Simulation summary

MgLi3 [Pm-3m], Al substituting for Li, 1 in 24 by HSE06 (remark: doubtful) -> substitution energy -0.3 eV